Computed values

Task: estimate the harmonic transition-state theory on RPBE//rev-vdW-DF2 result for the reaction CH3CH2OH* + Br* → CH3CH2O* + HBr* on Mo(110).
Answer: log10 of the forward rate coefficient in s⁻¹ per surface site at 200 °C, for unit coverages of the reactants -1.3, log10 of the forward rate coefficient in s⁻¹ per surface site at 300 °C, for unit coverages of the reactants 1.1, log10 of the forward rate coefficient in s⁻¹ per surface site at 400 °C, for unit coverages of the reactants 2.9 and lg(k<sub>rev</sub>/s⁻¹) at 300 °C, site-normalised, unit coverages 9.2

Q: What does harmonic transition-state theory on optB88-vdW//rev-vdW-DF2 give for H loss from cyclo[CCH<sub>2</sub>CH<sub>2</sub>CHCH(O)CH<sub>2</sub>CH<sub>2</sub>CH]* to the surface, giving cyclo[CCCH<sub>2</sub>CH<sub>2</sub>CH(O)CHCH<sub>2</sub>CH<sub>2</sub>]* + H*, on Ir(211) (remark: the same calculation in rev-vdW-DF2 missed its lab check on barriers)?
A: The log10 of the forward rate coefficient in s⁻¹ at 200 °C is 10.0, the log10 of the forward rate coefficient in s⁻¹ at 300 °C is 10.6, the log10 of the forward rate coefficient in s⁻¹ at 400 °C is 10.9 and the lg(k<sub>rev</sub>/s⁻¹) at 300 °C, site-normalised, unit coverages is 5.5.

Task: estimate the harmonic transition-state theory on RPBE//rev-vdW-DF2 result for *CHCC → *CH + *C2 on the Al-terminated (100) facet of RuAl.
Answer: log10 of the forward rate coefficient in s⁻¹ at 200 °C -9.3, log10 of the forward rate coefficient in s⁻¹ at 300 °C -5.4, log10 of the forward rate coefficient in s⁻¹ at 400 °C -2.6 and lg(k<sub>rev</sub>/s⁻¹) at 300 °C, site-normalised, unit coverages 2.4

Q: What does harmonic transition-state theory on optB88-vdW//rev-vdW-DF2 give for SiI<sub>3</sub>OCH(CH<sub>3</sub>)<sub>2</sub>_ads → SiI<sub>2</sub>OCH(CH<sub>3</sub>)<sub>2</sub>_ads + I_ads on silicon-terminated TiSi<sub>2</sub>(111) with the C54 structure (remark: the same calculation in rev-vdW-DF2 missed its lab check on barriers)?
A: The log10 of the forward rate coefficient in s⁻¹ at 200 °C is 10.1, the log10 of the forward rate coefficient in s⁻¹ at 300 °C is 10.5, the log10 of the forward rate coefficient in s⁻¹ at 400 °C is 10.8, the lg(k<sub>rev</sub>/s⁻¹) at 300 °C, site-normalised, unit coverages is 0.2 and the log10 of the reaction probability per incident gas molecule at 300 °C is -0.2.

Task: estimate the harmonic transition-state theory on r2SCAN+rVV10//rev-vdW-DF2 result for the elementary step CH<sub>3</sub>C(O)NCH* + * → CH<sub>3</sub>C(O)NC* + H* on Ru(0001) (remark: the same calculation in rev-vdW-DF2 missed its lab check on barriers).
Answer: log10 of the forward rate coefficient in s⁻¹ at 200 °C 9.0, log10 of the forward rate coefficient in s⁻¹ at 300 °C 9.8, log10 of the forward rate coefficient in s⁻¹ at 400 °C 10.4 and lg(k<sub>rev</sub>/s⁻¹) at 300 °C, site-normalised, unit coverages 5.3

Task: estimate the harmonic transition-state theory on optB88-vdW//rev-vdW-DF2 result for splitting of chemisorbed or physisorbed Al(CH<sub>3</sub>)<sub>3</sub>I into Al(CH<sub>3</sub>)<sub>2</sub>I* + CH<sub>3</sub>* on aluminum-terminated θ-CuAl<sub>2</sub>(001) (remark: the same calculation in rev-vdW-DF2 missed its lab check on barriers).
Answer: log10 of the forward rate coefficient in s⁻¹ at 200 °C 9.4, log10 of the forward rate coefficient in s⁻¹ at 300 °C 10.0, log10 of the forward rate coefficient in s⁻¹ at 400 °C 10.5 and lg(k<sub>rev</sub>/s⁻¹) at 300 °C, site-normalised, unit coverages 5.0

Task: estimate the harmonic transition-state theory on r2SCAN+rVV10//rev-vdW-DF2 result for the reaction AlHBr2* → AlHBr* + Br* on Al-terminated Al3Ti(110) (remark: the same calculation in rev-vdW-DF2 missed its lab check on barriers).
Answer: log10 of the forward rate coefficient in s⁻¹ at 200 °C 9.5, log10 of the forward rate coefficient in s⁻¹ at 300 °C 10.0, log10 of the forward rate coefficient in s⁻¹ at 400 °C 10.4, lg(k<sub>rev</sub>/s⁻¹) at 300 °C, site-normalised, unit coverages 12.4 and log10 of the reaction probability per incident gas molecule at 300 °C 0.0

Task: estimate the harmonic transition-state theory on optB88-vdW//rev-vdW-DF2 result for H loss from cyclo[CH(O)CH<sub>2</sub>CH<sub>2</sub>CHCHCH<sub>2</sub>CH<sub>2</sub>CH]* to the surface, giving cyclo[CCH<sub>2</sub>CH<sub>2</sub>CH(O)CHCH<sub>2</sub>CH<sub>2</sub>CH]* + H*, on Rh(111) (remark: the same calculation in rev-vdW-DF2 missed its lab check on barriers).
Answer: log10 of the forward rate coefficient in s⁻¹ at 200 °C 9.9, log10 of the forward rate coefficient in s⁻¹ at 300 °C 10.4, log10 of the forward rate coefficient in s⁻¹ at 400 °C 10.8 and lg(k<sub>rev</sub>/s⁻¹) at 300 °C, site-normalised, unit coverages 6.5

Task: estimate the harmonic transition-state theory on r2SCAN+rVV10//rev-vdW-DF2 result for CH<sub>2</sub>CC(a) → CH<sub>2</sub>C(a) + C(a) on RuSi(110) (CsCl prototype, Ru/Si termination) (remark: the same calculation in rev-vdW-DF2 missed its lab check on barriers).
Answer: log10 of the forward rate coefficient in s⁻¹ at 200 °C -2.2, log10 of the forward rate coefficient in s⁻¹ at 300 °C 0.3, log10 of the forward rate coefficient in s⁻¹ at 400 °C 2.1 and lg(k<sub>rev</sub>/s⁻¹) at 300 °C, site-normalised, unit coverages 0.6

Task: estimate the harmonic transition-state theory on rev-vdW-DF2 result for the dissociation of adsorbed CH<sub>2</sub>N into adsorbed HCN and H on Mo/Si-terminated tetragonal MoSi<sub>2</sub>(110) (remark: this method missed its lab check on barriers).
Answer: log10 of the forward rate coefficient in s⁻¹ at 200 °C 3.3, log10 of the forward rate coefficient in s⁻¹ at 300 °C 5.0, log10 of the forward rate coefficient in s⁻¹ at 400 °C 6.2 and lg(k<sub>rev</sub>/s⁻¹) at 300 °C, site-normalised, unit coverages 6.2

Task: estimate the harmonic transition-state theory on RPBE//rev-vdW-DF2 result for the elementary step CHCHCHCHCHO* + * → CHCHCHCCHO* + H* on Cu(111).
Answer: log10 of the forward rate coefficient in s⁻¹ at 200 °C 4.2, log10 of the forward rate coefficient in s⁻¹ at 300 °C 5.7, log10 of the forward rate coefficient in s⁻¹ at 400 °C 6.8 and lg(k<sub>rev</sub>/s⁻¹) at 300 °C, site-normalised, unit coverages 7.9

Q: What does harmonic transition-state theory on RPBE//rev-vdW-DF2 give for NH<sub>2</sub>N* dissociation to NHN* and H* on the Mo/N termination of β-Mo<sub>2</sub>N(001)?
A: The log10 of the forward rate coefficient in s⁻¹ at 200 °C is 5.6, the log10 of the forward rate coefficient in s⁻¹ at 300 °C is 6.9, the log10 of the forward rate coefficient in s⁻¹ at 400 °C is 7.8 and the lg(k<sub>rev</sub>/s⁻¹) at 300 °C, site-normalised, unit coverages is 0.1.

Task: estimate the harmonic transition-state theory on RPBE//rev-vdW-DF2 result for the reaction SiBr3N(CH3)2* → N(CH3)2* + SiBr3* on Si-terminated NbSi2(10-12) (remark: the reactant is unbound in this method, so this means little).
Answer: log10 of the forward rate coefficient in s⁻¹ at 200 °C -1.0, log10 of the forward rate coefficient in s⁻¹ at 300 °C 1.5 and log10 of the forward rate coefficient in s⁻¹ at 400 °C 3.2

Q: What does harmonic transition-state theory on optB88-vdW//rev-vdW-DF2 give for the decomposition CH<sub>3</sub>CH<sub>2</sub>CH<sub>2</sub>* → CH<sub>3</sub>CHCH<sub>2</sub>* + H* over Ni-terminated δ-Ni<sub>2</sub>Si(100), indexed with b < a < c (remark: the same calculation in rev-vdW-DF2 missed its lab check on barriers)?
A: The log10 of the forward rate coefficient in s⁻¹ at 200 °C is 11.5, the log10 of the forward rate coefficient in s⁻¹ at 300 °C is 11.8, the log10 of the forward rate coefficient in s⁻¹ at 400 °C is 12.0 and the lg(k<sub>rev</sub>/s⁻¹) at 300 °C, site-normalised, unit coverages is 8.5.

Q: What does harmonic transition-state theory on r2SCAN+rVV10//rev-vdW-DF2 give for Ti(C<sub>2</sub>H<sub>5</sub>)(CH<sub>3</sub>)Cl<sub>2</sub>* decomposition to Ti(CH<sub>3</sub>)Cl<sub>2</sub>* + C<sub>2</sub>H<sub>5</sub>* on an Al-terminated γ-TiAl(110) slab (remark: the same calculation in rev-vdW-DF2 missed its lab check on barriers; the energy of spin polarization is rev-vdW-DF2's; the slab's lower magnetic state isn't used)?
A: The log10 of the forward rate coefficient in s⁻¹ at 200 °C is 6.1, the log10 of the forward rate coefficient in s⁻¹ at 300 °C is 7.4, the log10 of the forward rate coefficient in s⁻¹ at 400 °C is 8.4 and the lg(k<sub>rev</sub>/s⁻¹) at 300 °C, site-normalised, unit coverages is 9.9.